compound	symmetry	case	functional	surface energy σ [J/m2]
Nb8Fe	No. 69	(001) face, slab thickness = 13.6 Å	r2SCAN+rVV10	2.67